With GGA-PBEsol, we obtain for Hf$_2$TaNb$_2$CN$_4$ (Cm) (remark: doubtful: the cell and its end members may not have kept one structure) a formation energy referenced to the Cm phases of Hf$_2$Nb$_3$CN$_4$ and Hf$_2$Ta$_3$CN$_4$ of -9.501 meV per atom.